DFT results

We ran one-shot HSE06 on r2SCAN+rVV10 orbitals and geometries on a free-standing (100) film of 6 cation layers cut from polar orthorhombic (Pca21) ZrO2 (polar axis c, 1×2 cell, bare, doped with 2 Nd for Zr and 1 O vacancy per 51 Å² cell, dopants in the second cation layer) (remark: not checked against measurements) and found that its energy of solution of Nd from hexagonal Nd2O3, releasing monoclinic ZrO2 is 0.577 eV per Nd.